DFT results

Task: estimate the rev-vdW-DF2//r²SCAN+rVV10 result for the reaction [C4H9O3P]H* + Hf(NEtMe)4 → [C4H9O3P]Hf(NEtMe)3* + HNEtMe (Hf(NEtMe)4 = tetrakis(ethylmethylamido)hafnium) at a full inhibitor layer of butylphosphonic acid (bound by BuPO3H2 + OH* → PC4H10O3* + H2O; 3.4 per nm²) on OH-terminated amorphous SiO2 (4.1 OH nm⁻²) (1.45 nm² cell) (remark: not checked against measurements; one patch of a glass that a learned potential made; the slab has a lower form; the top may be a constrained point on the way into the layer).
Answer: saddle-point energy relative to the isolated reactants 0.01 eV

Task: estimate the ωB97M-V//r²SCAN+rVV10 result for the reaction [C5H7O2]* + HfCp2Cl2 → Cl* + [C5H7O2]Hf(C5H5)2Cl (HfCp2Cl2 = dichlorobis(cyclopentadienyl)hafnium) at a full inhibitor layer of acetylacetone (enol) (bound by Hacac + NH2* → C5H7O2* + NH3; 3.4 per nm²), less one molecule per cell, on amorphous Si3N4 surface with 4.3 NH2 nm⁻² and 4.3 NH nm⁻² (1.16 nm² cell) (remark: not checked against measurements; a higher saddle may lie on the way; from a constrained structure, not a true saddle; its edge-sharing tetrahedra may be unusually reactive; one patch of a glass that a learned potential made; the slab has a lower form).
Answer: saddle-point energy relative to the isolated reactants 2.61 eV and barrier height measured from the adsorbed state 3.73 eV

Task: estimate the rev-vdW-DF2//r²SCAN+rVV10 result for the reaction HfCp(NMe2)3 → Hf(C5H5)(NMe2)2* + NMe2* (HfCp(NMe2)3 = (cyclopentadienyl)tris(dimethylamido)hafnium) at a full inhibitor layer of isopropanol (bound by iPrOH → C3H7O* + ½ H2; 3.8 per nm²) on bare ruthenium(0001) (1.57 nm² cell) (remark: not checked against measurements; from a constrained structure, not a true saddle; the inhibitors move aside, over an unknown barrier).
Answer: saddle-point energy relative to the isolated reactants 2.24 eV, barrier height measured from the adsorbed state 2.78 eV and ΔE‡ shift of the TS level by the inhibitor (inhibited − uninhibited, best site on each) 4.01 eV

Task: estimate the r²SCAN+rVV10 result for the reaction [C2H3O2]* + WCl5 → Cl* + [C2H3O2]WCl4* at a full inhibitor layer of acetic acid (bound by AcOH + OH* → C2H3O2* + H2O; 5.4 per nm²) on OH-terminated amorphous Al2O3 (7.2 OH nm⁻²) (1.11 nm² cell) (remark: not checked against measurements; from a constrained structure, not a true saddle; one patch of a glass that a learned potential made; the reference layer relaxed to a lower form; the slab has a lower form).
Answer: saddle-point energy relative to the isolated reactants 0.91 eV and barrier height measured from the adsorbed state 2.37 eV

Q: What does r²SCAN+rVV10 give for the reaction O-H* + Hf(NMe2)4 → O-Hf(NMe2)3* + HNMe2 (Hf(NMe2)4 = tetrakis(dimethylamido)hafnium) at a full inhibitor layer of trimethoxy(phenyl)silane (bound by SiPh(OMe)3 + H* → SiC8H11O2* + CH4O; 2.5 per nm²), less one molecule per cell, on OH-terminated amorphous HfO2 (6.7 OH nm⁻²) (1.19 nm² cell) (remark: not checked against measurements; a higher saddle may lie on the way; a surface atom is drawn up, over an unknown barrier; an unconfirmed saddle; one patch of a glass that a learned potential made; the reference layer relaxed to a lower form)?
A: The saddle-point energy relative to the isolated reactants is -0.01 eV, the barrier height measured from the adsorbed state is 0.96 eV and the ΔE‡ shift of the TS level by the inhibitor (inhibited − uninhibited, best site on each) is 2.05 eV.

Task: estimate the r²SCAN+rVV10 result for the reaction HfCp(NMe2)3 → Hf(C5H5)(NMe2)2* + NMe2* (HfCp(NMe2)3 = (cyclopentadienyl)tris(dimethylamido)hafnium) at a full inhibitor layer of isopropanol (bound by iPrOH → C3H7O* + ½ H2; 4.0 per nm²), less one molecule per cell, on bare W(110) (1.48 nm² cell) (remark: not checked against measurements; an unconfirmed saddle; the inhibitors move aside, over an unknown barrier).
Answer: saddle-point energy relative to the isolated reactants 1.80 eV, barrier height measured from the adsorbed state 2.55 eV and ΔE‡ shift of the TS level by the inhibitor (inhibited − uninhibited, best site on each) 4.77 eV